Q: What does r2SCAN+rVV10 give for the reaction PH3(g) → PH2* + H* (dissociative adsorption) at the two atoms of one dimer (bare Si and bare Si) on clean Si(001)-2×1, calculated in a cell of four dimers (in-plane supercell area 1.18 nm²)?
A: The d(P–Si) at the TS (bond formed) is 2.28 angstrom, the d(H–Si) at the TS (bond formed) is 2.05 angstrom, the d(P–H) at the TS (bond cleaved) is 1.57 angstrom and the lower bound on the imaginary frequency of the transition state is 911 cm-1.